{"compound": "solid Mn(C17H29)(C13H23) (C17H29 has SMILES CC(C)(C)c1cc(C(C)(C)C)[c-](C(C)(C)C)c1, C13H23 has SMILES C=C(C=C([CH2-])C(C)(C)C)C(C)(C)C)", "system": "molecular solid crystallizing in P21/c, primitive cell containing 4 formula units", "method": "PBE0-D4//rev-vdW-DF2", "remark": "the same calculation in rev-vdW-DF2 missed its lab check on differences between like compounds", "static sublimation energy (no vibrations) [kJ/mol]": 125.6, "sublimation enthalpy at 298 K (estimated as the static energy minus 2RT) [kJ/mol]": 120.6, "D4 dispersion part of the static sublimation energy [kJ/mol]": 159.4}
{"compound": "the reactant complex of the gas-phase abstraction Ni(acac)2 + NH2 → Ni(CH3C(O)CHC(CH2)O)(acac) + NH3", "system": "quartet; acac: acetylacetonate", "method": "PW6B95-D3(BJ)//ωB97X-D3(BJ)", "remark": "not checked against measurements; a ground state's spin is unsure", "enthalpy at 298 K relative to the separated reactants [kJ/mol]": -63.2}
{"compound": "zircon-type ZrSiO4", "system": "lanthanum-vacancy pair (La_Zr–v_O), charge +2, spin 1/2, about C1 symmetry, nucleus: O with 1 Si at 1.65 Å and 2 Zr at 2.19 to 2.29 Å, 2.29 Å from the atom with the most spin", "method": "r2SCAN on HSE06 geometries", "remark": "the defect's images may have set the spin's place", "quadrupole coupling eQVzz/h of ¹⁷O [MHz]": 3.52, "net spin on the atom (in its Voronoi cell) [electrons]": 0.301}
{"compound": "WC", "space_group": "P-6m2", "system": "dissolved Be, rich limits set by the pure elements or spontaneous vacancies, ignoring other compounds", "method": "optB86b-vdW on r2SCAN geometries", "remark": "the same calculation in r2SCAN missed its lab check", "equilibrium activation energy of diffusion by C vacancies, from its most stable site (W-rich) [eV]": 7.16, "equilibrium activation energy of diffusion by C vacancies, from its most stable site (C-rich) [eV]": 8.14}
{"compound": "amorphous Si3N4 with 4.3 NH2 and 4.3 NH per nm²", "system": "etch step (*N)2(*NH)SiF + HF(g) + HF(g) → (*N)2SiF2 + *NH2 + HF(g) (HF breaking the Si-N back bond (to *NH), with a second HF as the proton's relay), at the Si that starts bonded to F at 1.61, N at 1.70, N at 1.78 and N at 1.82 Å, whose 1.70 Å bond breaks, 1.16 nm² cell", "method": "r2SCAN+rVV10", "remark": "not checked against measurements; a proton is already shared or passed in the adsorbed state; one patch of a glass that a learned potential made; one site of one small amorphous model; the surface is metastable, as it has a lower form", "co-adsorption energy of both molecules before reaction (negative if bound) [eV]": -1.82}
{"compound": "diamond cubic Si", "system": "indium-tin pair (In_Si–Sn_Si), net spin moment: 1 μB for charge 0, 0 μB for charge -1", "method": "DD-r2SCAN", "remark": "the pair isn't bound at some charges; such barriers missed their lab check, and real ones can be far lower", "Marcus capture barrier (electron capture at charge 0) [eV]": 0.79, "Marcus capture barrier (hole capture at charge -1) [eV]": 0.11}
{"compound": "zinc-blende AlAs", "space_group": "F-43m", "system": "Si on Al's site next to a vacancy of Al, charge -2, atom: Si with 4 As at 2.33 to 2.42 Å, part of the defect", "method": "DFT (r2SCAN)", "remark": "leaves out electrons in basins with no nucleus", "Bader charge of Si (ground state) [e]": 1.16}
{"compound": "Al2Au", "space_group": "Fm-3m, no. 225", "system": "vacancy-mediated palladium diffusion, substitutional on the Al site, paired with V_Al", "method": "optB86b-vdW on r2SCAN geometries", "remark": "not checked against measurements", "solute-vacancy binding energy (positive if they attract) [eV]": 0.39}
{"compound": "a-InGaZnO (In:Ga:Zn = 1:1:4)", "system": "O atom (neighbours Zn at 1.92 Å (which has 4 O), Zn at 1.97 Å (4 O), Zn at 2.03 Å (3 O), Zn at 2.04 Å (4 O); 3.44 Å from the defect) at an O vacancy (charge 0; the missing O was bonded to 4 Zn; nearest metals Zn at 1.6 Å, Zn at 1.9 Å, Zn at 1.9 Å, Zn at 3.0 Å and In at 3.6 Å)", "method": "DFT (r2SCAN)", "remark": "such values missed their lab check; a learned potential made the glass; the sign means little, as η is near 1", "quadrupole coupling C_Q of ¹⁷O [MHz]": -1.03, "field-gradient asymmetry η": 0.91}
{"compound": "the gas-phase oxidative addition IrCl(CO)3 + CH3OH → IrH(CH3O)Cl(CO)3", "method": "r2SCAN-D4//ωB97X-D3(BJ)", "remark": "the same calculation in ωB97M-V missed its lab check on activation energies", "activation enthalpy at 298 K (from separated reactants, singlet path) [kJ/mol]": 148.3}
{"compound": "a-InGaZnO (In:Ga:Zn = 3:1:1)", "system": "O atom (neighbours Zn at 2.01 Å (which has 5 O), Zn at 2.07 Å (4 O), In at 2.11 Å (5 O), Zn at 2.13 Å (5 O)), defect-free, melt-quenched sample 8", "method": "r2SCAN ΔSCF", "remark": "not checked against measurements; a learned potential made the glass", "core-level O 1s binding-energy shift (relative to its element's mean in the defect-free film) [eV]": -0.41}
{"compound": "H2* → 2 H* on Al/Ni-terminated NiAl(110) with 8.5 CH3 per nm² preadsorbed", "system": "0.94 nm² surface supercell", "method": "harmonic transition-state theory on optB88-vdW//rev-vdW-DF2", "remark": "the same calculation in rev-vdW-DF2 missed its lab check on clean surfaces' barriers; DFT didn't follow the whole path", "log10 of the forward rate constant in s⁻¹ (200 °C)": 0.2, "log10 of the forward rate constant in s⁻¹ (300 °C)": 1.9, "log10 of the forward rate constant in s⁻¹ (400 °C)": 3.1, "log10 of the backward rate constant in s⁻¹ (300 °C, per site at unit coverages)": 2.9, "log10 of the reaction probability per collision from the gas (300 °C, if the layer doesn't block it)": -9.6}